polar o-phase (Pca21) HfO2 (001) film with 6 layers of metal ions and vacuum on both sides, slab at -1.5% equibiaxial strain, polar axis along [001], coverage of 1 OH⁻ (positive face) and 1 H⁺ (negative face) per 25 Å² / r²SCAN+rVV10 (remark: not checked against measurements) / surface energy (mean of both faces, relative to the equally strained crystal and free H2O at 0 K) 1.6 J/m² / energy relative to the bulk monoclinic (P21/c) phase without strain and free H2O at 0 K 487.2 meV per cation / energy of the equally strained crystal that it was cut from relative to the bulk monoclinic (P21/c) phase without strain 69.4 meV per cation
OH-terminated α-cristobalite SiO2(101) with 4.9 single Si-OH groups per nm², band of the Si-O stretch of OH bonded to Si (mixed with the motion of the slab's own bonds; the lower in wavenumber of 2 such; one mode per cell) at the reacting site after the step O-H* + SiMe2(NMe2)2 → O-SiMe2(NMe2)* + HNMe2, 1.6 nm² per periodic cell / r²SCAN+rVV10 (remark: such values missed their lab check in r2SCAN+rVV10; the product may have lower forms) / harmonic wavenumber 911 cm-1 / harmonic wavenumber with D in place of H 911 cm-1
reaction MoBr4(g) + SiH4(g) → Mo(s) + SiBr4(g) + 2 H2(g) / ωB97M-V with measured sublimation enthalpies (remark: this method missed its lab check) / reaction enthalpy at 298 K -3.28 eV
amorphous multicomponent oxide with In, Ga and Zn cations in a mole ratio of 2:1:2, In atom (neighbours O at 2.14, 2.15, 2.17, 2.24 and 2.27 Å; nearest metal Zn at 3.13 Å; 4.27 Å from the defect) at interstitial H (charge 0; as H on metal; nearest metals Zn at 1.7 Å, Ga at 3.0 Å, Zn at 3.4 Å, In at 3.4 Å and In at 3.5 Å) / r²SCAN (remark: a learned potential made the glass; the structure isn't a minimum in HSE06; this method's Ga and In couplings were 30 to 70% too small in two measured radicals; the isotropic part lacks core polarization; this form is never the stable one in HSE06) / isotropic ¹¹⁵In hyperfine coupling -16.8 MHz / principal ¹¹⁵In hyperfine value (smallest in size) -14.0 MHz / principal ¹¹⁵In hyperfine value (middle in size) -17.9 MHz / principal ¹¹⁵In hyperfine value (largest in size) -18.5 MHz